Calculated properties

crystal  system  method  remark  result
α-cristobalite SiO2(101) with 4.9 Q³ silanols/nm²  Hf atom (in C2H8GaHfO3; bonded to 3 O, and to 2 O of the surface) of the adsorbed product of the step Hf-O-H* + GaMe3 → Hf-O-GaMe2* + CH4 (earlier: HfCl4 binds at O-H and loses Cl as HCl, then H2O replaces the grafted group's Cl with OH, releasing HCl (three times)), coverage 0.61 per nm²  r²SCAN on r²SCAN+rVV10 geometries  the product may have lower forms  Bader charge of Hf (ground state) 2.60 e; Bader charge of Hf (with the core hole, counting its charge) 2.77 e; adsorbate's gain of Bader electrons with the core hole (which overstates the charge transfer) 0.32
hydroxylated m-HfO2(-111) slab with 2.3 singly coordinated and 2.3 bridge-bonded OH groups per nm² of surface  Hf atom (in Br3Hf; bonded to 3 Br, and to 3 O of the surface) of the adsorbed product of the step O-H* + HfBr4 → O-HfBr3* + HBr, coverage 0.76 per nm²  r²SCAN on r²SCAN+rVV10 geometries  the product may have lower forms  Bader charge of Hf (ground state) 2.43 e; Bader charge of Hf (with the core hole, counting its charge) 2.44 e; adsorbate's gain of Bader electrons with the core hole (which overstates the charge transfer) 0.46
hydroxylated α-Al2O3(0001), with 15.3 bridging OH per nm²  Hf atom (in Br3Hf; bonded to 3 Br, and to 3 O of the surface) of the adsorbed product of the step O-H* + HfBr4 → O-HfBr3* + HBr, coverage 0.73 per nm²  r²SCAN on r²SCAN+rVV10 geometries  the product may have lower forms  Bader charge of Hf (ground state) 2.46 e; Bader charge of Hf (with the core hole, counting its charge) 2.45 e; adsorbate's gain of Bader electrons with the core hole (which overstates the charge transfer) 0.38
amorphous HfO2 between TiN(001) electrodes  Hf atom (bonded to 6 O at 2.05 to 2.13 Å; 5.4 Å into the amorphous HfO2 from the electrode's outer plane) in a stack  r²SCAN  one small model of the interface; the stack has a lower, rebuilt form  Bader charge of Hf (ground state) 2.69 e